First-principles data

WC run on GaAl3Sb2As2 [Amm2], neutral As-on-Al antisite (site 2 of 2), 32-atom cell, from the pure elements (remark: doubtful: it includes the strain energy of another functional's geometry) finished: defect formation energy = 1.71 eV
DFT (LDA) run on AlRu2Ti [P4/mmm, #123], neutral vacancy on the ruthenium sublattice, 32-atom host supercell, chemical potentials taken from the elemental phases (remark: doubtful: it includes the strain energy of another functional's geometry) finished: defect formation energy = 2.52 eV
PW91 run on MgZn5O6 [Cm], neutral Zn vacancy (site 2 of 5), 36-atom cell, from the pure elements (remark: doubtful: it includes the strain energy of another functional's geometry) finished: defect formation energy = 5.98 eV
BLYP+D3 run on orthorhombic Ba2O4Si, neutral vacancy on the oxygen sublattice (site 1 of 3), 28-atom host supercell, chemical potentials taken from the elemental phases (remark: doubtful: it includes the strain energy of another functional's geometry) finished: defect formation energy = 5.95 eV
DFT-PBE run on AgCuIn2S4 [I-4, #82], neutral vacancy on the silver sublattice, 32-atom host supercell, chemical potentials taken from the elemental phases finished: defect formation energy = 0.75 eV
rev-vdW-DF2 run on TiNbSi4 [Amm2], neutral Ti vacancy, 30-atom cell, from the pure elements (remark: doubtful: it includes the strain energy of another functional's geometry) finished: defect formation energy = 1.87 eV
PBE+D3(BJ) run on Al3As2Sb [I-4m2, #119], neutral vacancy on the arsenic sublattice, 54-atom host supercell, chemical potentials taken from the elemental phases (remark: doubtful: it includes the strain energy of another functional's geometry) finished: defect formation energy = 3.87 eV
PET-OMat-S (machine-learned potential) run on C5GeSi5Sn [P3m1, #156], neutral vacancy on the silicon sublattice (site 3 of 5), 36-atom host supercell, chemical potentials taken from the elemental phases finished: defect formation energy = 5.06 eV